Calculated properties

At the r2SCAN level, FeMn4Ge [I41/amd] shows a crystallographic density Dx of 7.22 g cm⁻³, an atomisation energy per atom of 3.66 eV per atom and a Fermi-level density of states of 0.43 per eV per atom.
According to r2SCAN, NbGa2 [Cmcm] has a calculated bandgap energy of 0.00 eV.
According to PBE, A15 AlV3 has an enthalpy of formation of -0.13 eV per atom.
According to r2SCAN, RhNa2P [P4/nmm] has an elastic shear modulus of 19 GPa and a Young's modulus of 46 GPa.